compound, symmetry, theory, stiffness coefficient c11 [GPa], stiffness coefficient c12 [GPa], stiffness coefficient c13 [GPa], stiffness coefficient c33 [GPa], stiffness coefficient c44 [GPa], stiffness coefficient c15 [GPa]
ScIr2O6, "P-31m, no. 162", DFT-r2SCAN, 256, 186, 158, 196, 97.2, -16.3